Simulation summary

Mg-Pt-Cu-Pb compound MgPtCuPb (F-43m, #216)
functional: DFT-r2SCAN
mass density: 11.51 g/cc
⟨dNN⟩: 2.842 angstrom
cell length a: 6.563 angstrom
mean Pb-site bond distance (CN = 8): 2.842 angstrom

CsRbLi2I4 (Imm2), +1% biaxial strain in the (100) plane
functional: DFT-HSE06
calculated smallest valence-to-conduction band gap at the same k-point: 4.613 eV

CsGeO6I (P312)
functional: DFT-PBEsol
cell volume per atom: 16.8 Å3/atom

yttrium gallium hydride (YGaH6) (R-3m, #166), ε_biax = -1% in the (0001) plane
functional: SCAN+rVV10
cell volume per atom: 8.3 Å3/atom

Ca2Rh3Li (R-3m)
functional: DFT-HSE06
magnetic moment: 0.25 μB/atom

ordered AlP0.6As0.4 (I-4m2, #119)
functional: GFN1-xTB (tight binding)
remark: without LO-TO splitting
highest optical phonon frequency at Γ: 425 cm^-1

Ba-Cd-Cu compound BaCdCu (P-6m2, #187)
functional: BLYP
elastic stiffness constant C13: 24.94 GPa
elastic stiffness constant C33: 43.97 GPa
elastic stiffness constant C44: 14.27 GPa
Poisson's ratio (Voigt–Reuss–Hill average): 0.341
polycrystalline P-wave velocity: 3.114 km s⁻¹
transverse sound velocity vt of the polycrystalline aggregate: 1.529 km s⁻¹

Ni3Si (Pm-3m), -1% uniaxial strain along [110]
functional: PET-OMAD-S (machine-learned potential)
remark: without LO-TO splitting
highest optical phonon frequency at Γ: 344 cm^-1

TaTiB4 (Pmmm), 1 + 1 superlattice
functional: PET-MAD-S 1.6 (machine-learned potential)
Voigt–Reuss–Hill shear modulus: 212.4 GPa
E_VRH: 478.3 GPa
Poisson's ratio (Voigt–Reuss–Hill average): 0.126
polycrystalline P-wave velocity: 7.617 km s⁻¹
transverse sound velocity vt of the polycrystalline aggregate: 4.983 km s⁻¹
elastic Debye temperature θD: 787.4 K

MgHgS2 (R-3m)
functional: DFT-r2SCAN
cell volume per atom: 24.1 Å3/atom

Fe5Ni (P4/mmm), +3% uniaxial strain along [001], other dimensions held
functional: DFT-r2SCAN
remark: not the ground state
lowest optical phonon frequency at Γ (imaginary shown as negative): 75.62 cm^-1

BaLaCu2Sb2 (P-3m1)
functional: DFT-PBEsol
calculated band-gap energy: 0.00 eV

ordered Mg0.75Hg0.25Se (P-43m, #215), ε_biax = +0.8% in the (111) plane
functional: DFT-PBEsol
remark: without LO-TO splitting
highest optical phonon frequency at Γ: 291 cm^-1

Y-Nb-Ga compound YNbGa (P4/nmm, #129), lattice parameters set to YNbSi values
functional: DFT-PBEsol
electrical resistivity at 300 K: 35.0 μΩ·cm

magnesium silver zirconium selenide (MgAg2ZrSe4) (I-42m, #121)
functional: CAM-B3LYP
calculated smallest valence-to-conduction band gap at the same k-point: 5.336 eV

rhombohedral germanium telluride, +2% strain applied along the [11-20] axis
functional: DFT-PBEsol
calculated band-gap energy: 0.24 eV
measured: unstrained GeTe (R3m): optical gap = 0.5 eV

Sr-Ca-La-Pt compound SrCaLa2Pt (P4/mmm, #123)
functional: r²SCAN+SOC
E_f: -0.47 eV per atom

LiY2AuO2Te2 (P-4m2, #115)
functional: SCAN
cell volume per atom: 19.5 Å3/atom

Y2S3 (C2/c)
functional: HISS+SOC
calculated band-gap energy: 3.15 eV
measured: Y2S3 (monoclinic, P21/m): band gap = 2.58 eV

BClBrI (P2_1/m, #11)
functional: r²SCAN+D3(BJ)
calculated smallest valence-to-conduction band gap at the same k-point: 3.816 eV

GaAlS2Se (Cm), +1% biaxial strain in the (100) plane, other dimensions held
functional: DFT (LDA)
energy difference ΔE with respect to the unstrained lattice: 1.385 meV/atom
mean in-plane stress σ∥ (positive = tensile): 1.003 GPa

VCu3 (Pm-3m), on the lattice of VIr3
functional: MACE-MPA-0 (machine-learned potential)
lowest optical phonon frequency at Γ (imaginary shown as negative): 105.4 cm^-1

zirconium platinum bismuth antimonide (Zr6PtBiSb) (P-6, #174)
functional: DFT-r2SCAN
DOS within ~0.4 eV of EF: 0.668 states/eV per atom
maximum zone-centre vibrational frequency of the computational cell: 218.0 cm^-1
excess enthalpy over a mechanical mixture of P-62m Zr6PtSb2 and P-62m Zr6PtBi2: -0.962 meV/atom

CaSiF6 (Fm-3m), on the lattice of CaTiF6
functional: DFT-r2SCAN
⟨dNN⟩: 1.802 angstrom
mean Si-site bond distance (CN = 6): 1.716 angstrom